* double perovskite La2MgO6Ti, +2.25% shear deformation between [010] and [100]: PET-OMat-S (machine-learned potential) energy relative to the unstrained structure 1.445 meV/atom, shear component of the stress tensor 1.663 GPa
* rhombohedral scandium orthoaluminate (space group No. 155), (11-20) plane strained biaxially by -1.5%: MACE-MPA-0+D3(BJ) (machine-learned potential) energy relative to the unstrained structure 5.170 meV/atom, average in-plane stress (tensile positive) -5.567 GPa
* 2H-aluminum monophosphide, +1% uniaxial strain parallel to [1-100]: PET-OMAD-S (machine-learned potential) energy relative to the unstrained structure 0.747 meV/atom, uniaxial tensile stress (negative in compression) 1.147 GPa
* trigonal CoFe (space group No. 164), (10-10) plane strained biaxially by -1%: MACE-MPA-0 (machine-learned potential) energy relative to the unstrained structure 1.180 meV/atom, average in-plane stress (tensile positive) -1.671 GPa